Computed values

- rutile GeO₂ (#136), point defect Y_{Ge}, charge -1: DFT-PBEsol (remark: rough, as an atom is too loosely held to be harmonic) stretching force constant between Y and O (the 2 nearest O) 10.0 eV/Å², stretching force constant between Y and O (the 3rd to 6th nearest O) 9.6 eV/Å²